amorphous In-Ga-Zn oxide (In:Ga:Zn = 4:2:3), O atom (neighbours In at 2.05 Å (which has 4 O), In at 2.07 Å (6 O), In at 2.10 Å (5 O); 2.6 Å from the defect) at an O vacancy (charge 0; the missing O was bonded to 1 In, 1 Ga and 1 Zn; nearest metals Ga at 1.5 Å, Zn at 1.6 Å, In at 2.1 Å, In at 3.2 Å and In at 3.4 Å), 1 eV broadening, energy scale calibrated to ZnO's measured peak by r²SCAN with half a core hole (remark: such values missed their lab check; a learned potential made the glass) -> onset of the O K-edge absorption (where the cross-section reaches 0.25 Mb) 530.98 eV, centroid of the O K-edge absorption (over 528 to 548 eV) 538.47 eV, peak energy of the O K-edge absorption (1st of 4 peaks) 532.7 eV, peak energy of the O K-edge absorption (2nd of 4 peaks) 535.5 eV, peak energy of the O K-edge absorption (3rd of 4 peaks) 537.8 eV, peak energy of the O K-edge absorption (4th of 4 peaks) 546.9 eV
4H-SiC, silver at an interstitial site (Agᵢ), spin-polarized, total moment 0 μB at charge state +1 and 1 μB at charge state 0 by HISS (remark: one charge is never the lowest (negative U)) -> mass-weighted displacement ΔQ between the charge states (+1/0) 8.38 amu^½ Å, largest displacement of an atom between the charge states (+1/0) 0.77 Å
gaseous PHCl2, name: dichlorophosphine by ωB97X-D3(BJ) -> P-H distance 1.415 Å, P-Cl distance (center to ligand) 2.047 Å, Cl-P-Cl angle 102 degrees, Cl-P-H angle 95 degrees
diamond cubic Si, zinc at an interstitial site (Znᵢ), charge q = 0, n_def = 1×10²⁰ cm⁻³ by PBEsol (partly with r²SCAN force constants) + T-matrix and Boltzmann transport (remark: the same calculation in r2SCAN missed its lab check; from a small supercell, whose images affect the defect strongly) -> mean phonon-defect scattering rate from the force-constant change alone (1 THz) 0.042 ns⁻¹, mean phonon-defect scattering rate from the force-constant change alone (1.5 THz) 0.22 ns⁻¹, mean phonon-defect scattering rate from the force-constant change alone (2 THz) 0.83 ns⁻¹, mean phonon-defect scattering rate from the force-constant change alone (3 THz) 31 ns⁻¹, mean phonon-defect scattering rate from the force-constant change alone (4 THz) 39 ns⁻¹, mean phonon-defect scattering rate from the force-constant change alone (6 THz) 29 ns⁻¹
electron-attachment-induced dissociation of gaseous PbH into Pb⁻ and a neutral hydrogen atom by B2GP-PLYP-D3(BJ)//ωB97X-D3(BJ) (remark: not checked against measurements) -> thermochemical threshold energy at 0 K 1.43 eV
amorphous Al₂O₃ surface with OH at an areal density of 7.2 nm⁻², surface O atom (bonded to 2 Al, and to C of the adsorbate; 1.9 Å below the adsorbate-free surface's top heavy atom) beside intact adsorbed CF2, adsorbed at a surface density of 0.90 × 10¹⁴ per cm² by PBEsol ΔSCF on r²SCAN+rVV10 geometries (remark: its lab check passed, but had no case like this; one small patch, and a learned potential made the glass; the surface is metastable, as it has a lower form; at best metastable, as a reacted form is lower; a bond of the surface opens) -> core-level O 1s binding energy (from the vacuum level of the adsorbate-free surface, calibrated to one measured line) 537.35 eV, core-level O 1s binding-energy shift (relative to the substrate's own line) 1.31 eV
hydrogenated amorphous silicon carbonitride (SiCN:H) with 21% H (modelled as Si46N32C26H28), one NO molecule, at one cell's lowest site, centred 2.41 Å from the nearest atom of the undisturbed glass, closest contact N to H 2.19 Å by PBE0-D3(BJ) on r²SCAN+rVV10 geometries (remark: not checked against measurements; the glass is a bond-switching model; the search can miss sites where the gas takes an electron or reacts; for the intact gas, which may also react with the glass) -> solution energy (from the free gas, negative if bound) -0.30 eV
gas-phase reaction MoF6 + SiH3NHSiH3 → Mo(N(SiH3)2)F5 + HF, second reactant: a molecular model of an imide bridge; surface modeled: silicon nitride by r²SCAN-D4//ωB97X-D3(BJ) (remark: not checked against measurements) -> reaction enthalpy at 298 K 33.3 kJ/mol
amorphous InGaZnO₄, In atom (bonded to 5 O at 2.11 to 2.30 Å), melt-quench model no. 7, without defects by DFT (r2SCAN) (remark: such values missed their lab check, which had only other elements; a learned potential made the glass) -> quadrupole coupling C_Q of ¹¹⁵In -135 MHz, field-gradient asymmetry η 0.83
amorphous In-Ga-Zn-O (In:Ga:Zn = 1:1:4), Ga atom (neighbours O at 1.86, 1.86 and 1.87 Å; H at 1.53 Å; nearest metal Zn at 2.88 Å; 1.53 Å from the defect) at interstitial H (charge -1; as H on metal; nearest metals Ga at 1.5 Å, Ga at 2.3 Å, Zn at 2.5 Å, Zn at 3.0 Å and Ga at 3.1 Å) by DFT (r2SCAN) (remark: such values missed their lab check; a learned potential made the glass; usually not the lowest form at this charge) -> quadrupole coupling C_Q of ⁷¹Ga -24.1 MHz, field-gradient asymmetry η 0.21
Ru(tmm)(CO) adsorbed on Ru(10-11), tmm: trimethylenemethane by rev-vdW-DF2 -> shortest bond from adsorbate Ru to surface Ru 2.44 Å, shortest bond from adsorbate C to surface Ru 2.12 Å, longest C-C bond length within the adsorbate 1.47 Å, longest Ru-C bond length within the adsorbate 2.08 Å, C-O bond length within the adsorbate 1.22 Å
cubic RuAl (#221), freestanding 0.75 nm (100) film, ordered array of 5.6 chlorine adatoms per nm² on the upper face of 5 atomic layers ending in aluminum on both sides by RPBE on rescaled r²SCAN geometries (remark: not checked against measurements) -> adsorption energy per Cl atom (against ½ Cl2, negative if bound, without zero-point energy) -2.33 eV
gas-phase reaction AlFCl2 → AlFCl + Cl by a collision-limit estimate on ωB97M(2)//PBE0-D3(BJ) (remark: not checked against measurements) -> log10 of an upper bound on the high-pressure rate constant in s⁻¹ (200 °C) -35.8, log10 of an upper bound on the high-pressure rate constant in s⁻¹ (300 °C) -26.6, log10 of an upper bound on the high-pressure rate constant in s⁻¹ (400 °C) -20.1
β-Ga₂O₃, tellurium replacing oxygen (TeO), 4-coordinate O site, mean O–Ga bond length 2.01 Å, spin-only moments 0 μB (charge +6) and 1 μB (charge +5), charge +5 in a higher-lying local minimum by HISS (remark: it has rearranged away from the named sites; the same atoms are lower as another defect; one charge is never the lowest (negative U); an unsure charge correction; from an extrapolated curve; such values missed their lab check) -> relaxation energy (charge +5, from the geometry of charge +6) 1.95 eV
Gd-doped m-ZrO₂ (P21/c), 6.25 cat% Gd, with 1.56% compensating O vacancies, in-plane lattice fixed to the polar phase's (111) plane at +1% biaxial strain, most stable orientation of this phase, one Zr₃₀Gd₂O₆₃ special quasirandom structure by HSE06 on r²SCAN+rVV10 geometries (remark: not checked against measurements; 4f levels left out) -> calculated band gap (counting any defect levels) 5.06 eV
the reaction SiClN(CH3)2* → SiN(CH3)2* + Cl* on Mo/Si-terminated tetragonal MoSi2(110) by harmonic transition-state theory on RPBE//rev-vdW-DF2 -> log10 of the forward rate constant in s⁻¹ (200 °C) 10.9, log10 of the forward rate constant in s⁻¹ (300 °C) 11.5, log10 of the forward rate constant in s⁻¹ (400 °C) 11.9, log10 of the backward rate constant in s⁻¹ (300 °C, per site at unit coverages) 12.0